Computed values

At the HSE06-D3(BJ)//r²SCAN+rVV10 level, the etch step (*Si)GeHCl2 + HCl(g) → *SiH + GeHCl3(g) (HCl breaking the last Ge-Si back bond) on Si(111), with one H on each top Si atom (1.15 nm² cell) (remark: its k-points omit Γ, so the gap may be too wide) shows a lowest unoccupied energy level of the slab relative to vacuum after the reaction step and removal of any gaseous product of -3.42 eV.